Crystal, Space group, Theory, Formation energy from the elements [eV/atom]
Hf2GeSb3, P-4m2, DFT (r2SCAN), -0.5
K2PdTe2, Immm, r2SCAN+rVV10, -0.9
monoclinic Ba2 O8 Sn3, #12, r2SCAN+U, -2.4
tetragonal Hf2 In5, #127, DFT (r2SCAN), -0.3